DFT results

| Compound | Space group | Theory | Absorption of a small sphere in water (400 to 700 nm) [μm²/μm³] | Absorption of a small sphere in water (700 to 1350 nm) [μm²/μm³] |
|---|---|---|---|---|
| Ni2RuZnN | P4/mmm, tetragonal | r²SCAN | 18 | 5.6 |
| Mg4IrZn | I4/mcm | r²SCAN | 23 | 4.5 |
| CaNi2In5 | Immm, orthorhombic | r²SCAN | 14 | 4.4 |
| TaNiPd | Cmcm | r²SCAN | 11 | 5.1 |
| La4Ir7Ge6 | Im-3m, cubic | r²SCAN | 9.3 | 3.3 |
| Rh2PtZn | I-4m2, tetragonal | r²SCAN | 9.4 | 2.8 |
| InSnTe3 | C2/m, monoclinic | r2SCAN+rVV10 | 11 | 4.9 |
| Mg4NiBi | Immm, orthorhombic | r²SCAN | 12 | 4.2 |
| Ba2MgReN4 | P21/m | r²SCAN | 3.4 | 12 |
| LaAgZn3 | Cmcm | r²SCAN | 26 | 4.6 |
| Ca3Pt2Sb3 | Cmcm | r²SCAN | 14 | 5.9 |
| Sr5In4 | C2/m, monoclinic | r²SCAN | 31 | 7.5 |